Task: estimate the r2SCAN meta-GGA result for CrB-type TaB.
Answer: energy of formation -0.9 eV/atom

Task: estimate the r2SCAN meta-GGA result for Ti₂MnO₆ (I4₁/amd).
Answer: energy of formation -2.8 eV/atom

Task: estimate the r2SCAN meta-GGA result for Ni17CuSn4Se4 (P4mm).
Answer: energy of formation -0.2 eV/atom

Task: estimate the r2SCAN meta-GGA result for Bi₁₂TlO₂₀ (I23).
Answer: energy of formation -1.2 eV/atom

Task: estimate the r2SCAN meta-GGA result for Ta7Nb2Au4C6 (P2/m).
Answer: energy of formation -0.5 eV/atom

Task: estimate the PBE0 result for GaNbGe (Cmcm).
Answer: energy of formation -0.4 eV/atom

Task: estimate the r²SCAN+rVV10 result for TiTe₂ (P3̄1c).
Answer: energy of formation -0.8 eV/atom
Experimentally, TiTe2 (P-3m1) has a formation enthalpy of -50.9 kcal/mol.

Task: estimate the r²SCAN+U result for Mn₄Sb₂O₉ (P3c1).
Answer: energy of formation -1.9 eV/atom

Q: What does r2SCAN meta-GGA give for MgSi₂O₅ (Pbcn)?
A: The energy of formation is -2.9 eV/atom.

Q: What does r²SCANh give for Zn16TiSi15N32 (P1)?
A: The energy of formation is -1.0 eV/atom.

Q: What does r2SCAN meta-GGA give for Zn₇Mg₁₃Sb₄O₂₈F₄ (I4̄2m)?
A: The energy of formation is -2.4 eV/atom.

Task: estimate the r2SCAN meta-GGA result for Zr₃ScC₄ (R3̄m).
Answer: energy of formation -0.8 eV/atom